DFT results

formula	space group	case	functional	calculated band gap Eg [eV]
F6 Pb1 Ti1	Fm-3m	+1.5% uniaxial strain along [001]	DFT (PBEsol)	3.95
Ba1 Bi1 I1 O2	I4mm	-	r2SCAN meta-GGA	2.36